First-principles data

- interstitial H near the interface of amorphous HfO2 on amorphous SiO2, 2.3 Å into the amorphous SiO2 from interface 2, bonded to 1 O at charge +1, bonded to 1 Si at charge -1: HISS (remark: one site in one model; a metastable level in HSE06; includes a wider rearrangement of the stack; the H stays a proton, with its electrons on the stack's own atoms; not converged with the cell's size; the same calculation in HSE06 missed its lab check) 0/-1 CTL referenced to the VBM of amorphous HfO2 2.99 eV
- V_O near the a-HfO2/a-Al2O3 interface, distance to interface 2 = 0.3 Å, in a-Al2O3, nearest neighbors 1 × Al, 2 × Hf: HSE06 (remark: one site in one model; the glass itself may hold the carrier; the defect moves or rebonds away from this site; not converged with the cell's size; a lower structure may be missing; this method missed its lab check) +2/0 CTL referenced to the VBM of amorphous HfO2 4.78 eV, trap level (+2/0) below EC of a-HfO2 0.78 eV, +2/0 CTL referenced to the VBM of amorphous Al2O3 4.54 eV, trap level (+2/0) below EC of a-Al2O3 0.89 eV